Simulation summary

We ran r2SCAN on CoAl (space group Pm-3m) (in shear on (110) along [001], other stresses relaxed) (remark: run without spin, though a magnetic state lies lower at the highest stress) and found that its length of the most stretched Co–Al bond at 17.5% shear strain is 2.706 angstrom, its length of the most stretched Co–Al bond at 21% shear strain is 2.768 angstrom, its length of the most stretched Co–Al bond at 24.5% shear strain is 2.833 angstrom, its length of the most stretched Co–Al bond at 28% shear strain is 2.897 angstrom, its length of the most stretched Co–Al bond at 31.5% shear strain is 2.962 angstrom and its length of the most stretched Co–Al bond at 35% shear strain is 3.026 angstrom.